slab model of the tetragonal HfO2 (101) surface (P42/nmc, free-standing, 6 cation layers), hkl for a 3.6 × 3.6 × 5.2 Å cell, adsorbate-free, 2 Hf → Al substitution + 1 O vacancy per 45 Å² cell, Al in cation layer 2 (surface = 1) by PBEsol on r2SCAN+rVV10 geometries (remark: not checked against measurements; the doped film is only metastable) → E_sol(Al) w.r.t. α-Al₂O₃ and monoclinic HfO2 0.531 eV per Al, change in E_vac(dopant side) − E_vac(far side) due to doping -0.78 eV